We ran PBEsol on In4B2P5Sb (space group P3m1) and found that its formation energy per atom is 0.2 eV per atom.
We ran r2SCAN+rVV10 on Ta2Ni12Si7 (space group P-3) and found that its formation energy per atom is -0.5 eV per atom.
We ran PET-OMat-S (machine-learned potential) on Cu3IrGa8 (space group Pm-3m) and found that its formation energy per atom is -0.2 eV per atom.
When Y2Ni4AlSi3 (space group P-4m2) is calculated with r2SCAN-L, the formation energy per atom is -0.8 eV per atom.
When MgHgZn2Se2S2 (space group Cm) is calculated with PET-OMat-S+D3(BJ) (machine-learned potential), the formation energy per atom is -0.7 eV per atom.
We ran r2SCAN on Fe2MnPd (space group Fm-3m) and found that its formation energy per atom is 0.1 eV per atom.
We ran LDA on CaMg5GaSn (space group C2/c) and found that its formation energy per atom is -0.2 eV per atom.
We ran optB88-vdW on Sc2AgGa2 (space group P4/mbm) (remark: doubtful: it includes the strain energy of another functional's geometry) and found that its formation energy per atom is -0.5 eV per atom.